Simulation summary

| Compound | Case | Theory | Remark | ΔEB(O 1s, initial state) with respect to the pristine-film O average [eV] | O 1s binding energy shift without final-state effects, relative to the same atom in the absence of the defect [eV] |
|---|---|---|---|---|---|
| amorphous InGaZnO4 | O atom (bonded to 2 In, 1 Ga and 1 Zn; 2.97 Å from the defect) at an O vacancy holding two H (charge 0; as two H on metals; the missing O was bonded to 1 Ga and 3 Zn; nearest metals Zn at 1.7 Å, Zn at 1.9 Å, Zn at 2.5 Å, Ga at 3.1 Å and In at 3.4 Å) | r²SCAN | not checked against measurements; a learned potential made the glass; with the core hole its sign may differ | 0.27 | -0.11 |